Q: What does r2SCAN meta-GGA give for barium bismuth arsenide (Ba3BiAs4) (Immm) (uniaxial strain ε = +2.25% along [001]) (remark: doubtful)?
A: The D(E) averaged from about 0.2 eV below to about 0.2 eV above E_F is 0.301 states/eV per atom.

Task: estimate the DFT (PBEsol) result for intermetallic FeMn3Ni3 (R3m) (+1.6% strain along the [0001] axis, no transverse cell relaxation).
Answer: D(E) averaged from about 0.2 eV below to about 0.2 eV above E_F 1.548 states/eV per atom, energy relative to the unstrained structure 4.141 meV/atom and uniaxial stress σ (positive in tension) 7.805 GPa

Q: What does AM05 give for copper aluminum selenide (CuAlSe2) (Pmn2_1)?
A: The D(E) averaged from about 0.2 eV below to about 0.2 eV above E_F is 0.022 states/eV per atom.

Task: estimate the WC result for Hf3ZrCu4 (P4/mmm).
Answer: D(E) averaged from about 0.2 eV below to about 0.2 eV above E_F 1.284 states/eV per atom and spin polarization near the Fermi level 4.30 %

Task: estimate the DFT (PBEsol) result for Lu3S4 (C2/m).
Answer: D(E) averaged from about 0.2 eV below to about 0.2 eV above E_F 0.227 states/eV per atom

Q: What does DFT-LDA give for HfVSe2Te2 (Cm) (remark: doubtful)?
A: The D(E) averaged from about 0.2 eV below to about 0.2 eV above E_F is 0.564 states/eV per atom.

Q: What does HSE06 hybrid DFT give for intermetallic Co3Cu7 (Cm) (using the Rh3Cu7 cell parameters)?
A: The D(E) averaged from about 0.2 eV below to about 0.2 eV above E_F is 0.277 states/eV per atom, the spin polarization near the Fermi level is -15.75 % and the largest single-site spin moment (m_max) is 2.204 μB.

Task: estimate the DFT (PBEsol) result for intermetallic Pt6GaSn (Fm-3m) (external pressure of 3 GPa).
Answer: D(E) averaged from about 0.2 eV below to about 0.2 eV above E_F 0.486 states/eV per atom

Q: What does r2SCAN meta-GGA give for FeSi-type CrGe (uniaxial strain ε = +0.75% along [111])?
A: The D(E) averaged from about 0.2 eV below to about 0.2 eV above E_F is 0.523 states/eV per atom, the spin polarization near the Fermi level is -45.32 % and the largest single-site spin moment (m_max) is 2.123 μB.

Task: estimate the DFT (PBEsol) result for SbB3P3As (Cm) (on the lattice of AlB3P3As).
Answer: D(E) averaged from about 0.2 eV below to about 0.2 eV above E_F 0.185 states/eV per atom

Task: estimate the r²SCAN+rVV10 result for Sb3S4 (R-3m).
Answer: D(E) averaged from about 0.2 eV below to about 0.2 eV above E_F 0.364 states/eV per atom

Q: What does SCAN give for intermetallic Mo3PtNi2 (Cmmm) (using the Fe3PtNi2 cell parameters)?
A: The D(E) averaged from about 0.2 eV below to about 0.2 eV above E_F is 0.781 states/eV per atom.